lone Mg adatom on the CH3-terminated Si(111) surface, one CH3 per top-layer Si atom by rev-vdW-DF2 (remark: the same calculation in r2SCAN+rVV10 missed its lab check on metal adatoms) => adsorption energy from the free atom, in one structure with a surface group's bond to H opened 0.305 eV